Mg₄RhAg (No. 123) by DFT-r2SCAN => nearest neighbours (Mg–Rh) 2.69 Å, nearest neighbours (Mg–Ag) 2.83 Å
Zr₄AuC₂Sb (No. 187) by DFT-r2SCAN => nearest neighbours (Zr–C) 2.32 Å, nearest neighbours (Zr–Au) 2.95 Å, nearest neighbours (Zr–Sb) 3.03 Å
La₂Pd₂GeSb (No. 187) by DFT-r2SCAN => nearest neighbours (Pd–Ge) 2.59 Å, nearest neighbours (Pd–Sb) 2.59 Å, nearest neighbours (La–Pd) 3.27 Å
La₂Pd₃AgAs₄ (No. 115) by DFT-r2SCAN => nearest neighbours (Pd–As) 2.49 Å, nearest neighbours (Ag–As) 2.64 Å, nearest neighbours (La–As) 3.32 Å
BiInAl₂Se₆ (No. 15) by r²SCAN+rVV10 => nearest neighbours (Al–Se) 2.38 Å, nearest neighbours (In–Se) 2.68 Å, nearest neighbours (Bi–Se) 2.84 Å
La₃CeO₄Se₃ (No. 38) by DFT-r2SCAN => nearest neighbours (La–O) 2.35 Å, nearest neighbours (Ce–O) 2.36 Å, nearest neighbours (Se–Se) 2.49 Å
Zr₆NiSn₂H₁₀ (No. 190) by DFT-r2SCAN => nearest neighbours (Ni–H) 1.67 Å, nearest neighbours (H–H) 2.09 Å, nearest neighbours (Zr–H) 2.09 Å, nearest neighbours (Sn–H) 2.94 Å
Y₅NiZn₄ (No. 123) by DFT-r2SCAN => nearest neighbours (Y–Ni) 2.97 Å, nearest neighbours (Y–Zn) 3.06 Å
YPd₂Al₂ (No. 139) by DFT-r2SCAN => nearest neighbours (Pd–Al) 2.51 Å, nearest neighbours (Y–Pd) 3.17 Å
ZrZnGa (No. 194) by DFT-r2SCAN => nearest neighbours (Zn–Ga) 2.46 Å, nearest neighbours (Zr–Zn) 2.95 Å
La₈O₈Te₃Se (No. 123) by DFT-r2SCAN => nearest neighbours (La–O) 2.38 Å, nearest neighbours (La–Se) 3.50 Å, nearest neighbours (La–Te) 3.58 Å
La₆BiAs₂S₃ (No. 12) by r²SCAN+rVV10 => nearest neighbours (La–S) 2.94 Å, nearest neighbours (La–As) 3.03 Å, nearest neighbours (La–Bi) 3.17 Å
La₂RuIn₃ (No. 194) by DFT-r2SCAN => nearest neighbours (Ru–In) 2.90 Å, nearest neighbours (La–In) 3.34 Å
Ca₃PtCu₃ (No. 12) by DFT-r2SCAN => nearest neighbours (Cu–Cu) 2.41 Å, nearest neighbours (Pt–Cu) 2.50 Å, nearest neighbours (Ca–Cu) 2.91 Å
Ag₄Au₃Sn (No. 71) by DFT-r2SCAN => nearest neighbours (Ag–Au) 2.84 Å, nearest neighbours (Ag–Ag) 2.85 Å, nearest neighbours (Ag–Sn) 2.90 Å
BaSrVS4 (P21/m) by r²SCAN+rVV10 => nearest neighbours (V–S) 2.19 Å, nearest neighbours (Sr–S) 2.99 Å, nearest neighbours (Ba–S) 3.16 Å
SrLa₄Zn₅ (No. 123) by DFT-r2SCAN => nearest neighbours (La–Zn) 3.21 Å, nearest neighbours (Sr–Zn) 3.39 Å
MgZn3W4O16 (P2) by DFT-r2SCAN => nearest neighbours (W–O) 1.79 Å, nearest neighbours (Zn–O) 2.02 Å, nearest neighbours (Mg–O) 2.06 Å
CaScZn₄ (No. 216) by DFT-r2SCAN => nearest neighbours (Zn–Zn) 2.65 Å, nearest neighbours (Sc–Zn) 3.12 Å, nearest neighbours (Ca–Zn) 3.13 Å
CaAuCdIn (No. 36) by DFT-r2SCAN => nearest neighbours (Au–In) 2.82 Å, nearest neighbours (Au–Cd) 2.84 Å, nearest neighbours (Ca–Au) 3.03 Å
Cu₃MnS₄ (No. 121) by DFT-r2SCAN => nearest neighbours (Cu–S) 2.26 Å, nearest neighbours (Mn–S) 2.26 Å
CuMn₇(PO₄)₁₂ (No. 1) by r²SCAN+U => nearest neighbours (P–O) 1.51 Å, nearest neighbours (Mn–O) 1.85 Å, nearest neighbours (Cu–O) 1.89 Å
C24H24I6N12O2 (P-1) by r²SCAN+rVV10 => nearest neighbours (H–O) 1.03 Å, nearest neighbours (C–H) 1.08 Å, nearest neighbours (C–N) 1.33 Å, nearest neighbours (H–I) 2.92 Å, nearest neighbours (I–I) 2.94 Å
CaCoCuGe₂ (No. 119) by DFT-r2SCAN => nearest neighbours (Co–Ge) 2.40 Å, nearest neighbours (Cu–Ge) 2.40 Å, nearest neighbours (Ca–Ge) 3.15 Å
NiRh (No. 5) by DFT-r2SCAN => nearest neighbours (Ni–Rh) 2.54 Å
Ra₂ThO₄ (No. 55) by DFT-r2SCAN => nearest neighbours (Th–O) 2.28 Å, nearest neighbours (Ra–O) 2.77 Å
BaMgAu₂Al₂ (No. 164) by DFT-r2SCAN => nearest neighbours (Au–Al) 2.60 Å, nearest neighbours (Mg–Al) 2.94 Å, nearest neighbours (Ba–Au) 3.65 Å
LaMgCoGe₂ (No. 119) by DFT-r2SCAN => nearest neighbours (Co–Ge) 2.57 Å, nearest neighbours (Ge–Ge) 2.57 Å, nearest neighbours (Mg–Ge) 2.57 Å, nearest neighbours (La–Ge) 3.27 Å
AuSbO₄ (No. 15) by DFT-r2SCAN => nearest neighbours (Sb–O) 1.92 Å, nearest neighbours (Au–O) 1.99 Å
LuRhSn (No. 189) by DFT-r2SCAN => nearest neighbours (Rh–Sn) 2.72 Å, nearest neighbours (Lu–Rh) 2.94 Å
CaAg₄Bi (No. 216) by DFT-r2SCAN => nearest neighbours (Ag–Ag) 2.82 Å, nearest neighbours (Ca–Ag) 3.32 Å, nearest neighbours (Ag–Bi) 3.33 Å
Zr₂ZnC (No. 63) by DFT-r2SCAN => nearest neighbours (Zr–C) 2.27 Å, nearest neighbours (Zn–Zn) 2.68 Å